DFT results

Calculations on NbMgSc2 (space group Cmmm) with DFT-r2SCAN yield a C44 of 26.3 GPa, a C55 of 51.6 GPa and a C66 of 59.6 GPa.
With DFT-r2SCAN, we obtain for CaP2O6 (space group Cc) a C11 of 92.2 GPa, a C12 of 48.2 GPa, a C13 of 51.7 GPa, a C22 of 90.0 GPa, a C23 of 39.3 GPa and a C33 of 107 GPa.
With DFT-r2SCAN, we obtain for half-Heusler TiFeTe a C11 of 301 GPa, a C12 of 85.3 GPa and a C44 of 69.7 GPa.
Calculations on C22H16Cd2N6O8 (space group P-1) with r²SCAN+rVV10 yield a C11 of 35.4 GPa, a C12 of 10.9 GPa, a C13 of 30.6 GPa, a C22 of 21.0 GPa, a C23 of 12.1 GPa and a C33 of 79.5 GPa.
With DFT-r2SCAN, we obtain for Rh3Sr2Sb4 (space group Fmmm) a C11 of 111 GPa, a C12 of 31.5 GPa, a C13 of 16.6 GPa, a C22 of 104 GPa, a C23 of 31.2 GPa and a C33 of 68.6 GPa.
Calculations on C16H30Al2N2O2 (space group P-1) with r²SCAN+rVV10 yield a C44 of 5.5 GPa, a C55 of 11.7 GPa, a C66 of 7.4 GPa, a C14 of 1.3 GPa, a C15 of 2.2 GPa and a C16 of -0.2 GPa.
Calculations on SiAsSe (space group Pnna) with r²SCAN+rVV10 yield a C11 of 80.2 GPa, a C12 of 46.9 GPa, a C13 of 12.2 GPa, a C22 of 82.3 GPa, a C23 of 8.6 GPa and a C33 of 27.5 GPa.
With r²SCAN+U+rVV10, we obtain for Rb3W2Cl9 (space group P63/mmc) a C11 of 36.3 GPa, a C12 of 13.0 GPa, a C13 of 9.3 GPa, a C33 of 30.0 GPa and a C44 of 5.1 GPa.
With DFT-r2SCAN, we obtain for ThCr2Si2-type KNi2Se2 (space group I4/mmm) a C11 of 93.2 GPa, a C12 of 23.8 GPa, a C13 of 27.5 GPa, a C33 of 59.2 GPa, a C44 of 21.4 GPa and a C66 of 32.1 GPa.
Calculations on AuPdBi2O6 (space group P21/c) with DFT-r2SCAN yield a C46 of 3.1 GPa.
Calculations on Sc8SiAs3Te4 (space group R-3m) with DFT-r2SCAN yield a C11 of 143 GPa, a C12 of 39.0 GPa, a C13 of 49.6 GPa, a C33 of 131 GPa, a C44 of 60.4 GPa and a C14 of -15.6 GPa.
Calculations on GaPOS3 (space group P1) with DFT-r2SCAN yield a C11 of 53.9 GPa, a C12 of 3.0 GPa, a C13 of 28.0 GPa, a C22 of 48.6 GPa, a C23 of 26.5 GPa and a C33 of 56.3 GPa.
With DFT-r2SCAN, we obtain for Ir2MnNb (space group P4/mmm) a C11 of 304 GPa, a C12 of 128 GPa, a C13 of 209 GPa, a C33 of 412 GPa, a C44 of 139 GPa and a C66 of 123 GPa.
With DFT-r2SCAN, we obtain for Hf4ScC3N2 (space group R-3m) a C11 of 507 GPa, a C12 of 114 GPa, a C13 of 115 GPa, a C33 of 493 GPa, a C44 of 194 GPa and a C14 of -2.0 GPa.
Calculations on VO2F (space group Cc) with DFT-r2SCAN yield a C46 of -29.2 GPa.
Calculations on fluorite-type Al2Cu (space group Fm-3m) with DFT-r2SCAN yield a C11 of 178 GPa, a C12 of 72.9 GPa and a C44 of 69.7 GPa.
Calculations on C11H23FeN2SSi2 (space group P-1) with r²SCAN+rVV10 yield a C11 of 15.4 GPa, a C12 of 6.1 GPa, a C13 of 6.1 GPa, a C22 of 22.9 GPa, a C23 of 3.7 GPa and a C33 of 20.7 GPa.
Calculations on Zn3Ag4Zr2 (space group Fmmm) with DFT-r2SCAN (remark: elastically unstable) yield a C44 of 63.0 GPa, a C55 of -1.2 GPa and a C66 of 59.1 GPa.
With r²SCAN+rVV10, we obtain for C18H12CuIN6S2 (space group P-1) a C44 of 11.8 GPa, a C55 of 6.4 GPa, a C66 of 3.0 GPa, a C14 of -2.0 GPa, a C15 of -2.2 GPa and a C16 of 2.2 GPa.
Calculations on Hg11K3 (space group Immm) with DFT-r2SCAN yield a C44 of 7.0 GPa, a C55 of 2.0 GPa and a C66 of 6.5 GPa.
Calculations on Pd2RhY8 (space group C2/m) with DFT-r2SCAN yield a C44 of 27.6 GPa, a C55 of 12.4 GPa, a C66 of 26.8 GPa, a C15 of -5.1 GPa, a C25 of 1.0 GPa and a C35 of -10.2 GPa.
Calculations on ordered CaGa0.5Al1.5 (space group Pmm2) with DFT-r2SCAN yield a C44 of 56.9 GPa, a C55 of 43.4 GPa and a C66 of 43.7 GPa.
With DFT-r2SCAN, we obtain for MgLaB5O10 (space group P21/c) a C11 of 229 GPa, a C12 of 102 GPa, a C13 of 130 GPa, a C22 of 272 GPa, a C23 of 102 GPa and a C33 of 243 GPa.
Calculations on C9H13ClN2O2 (space group P-1) with r²SCAN+rVV10 yield a C44 of 9.2 GPa, a C55 of 1.1 GPa, a C66 of 3.1 GPa, a C14 of -0.6 GPa, a C15 of -0.7 GPa and a C16 of 0.4 GPa.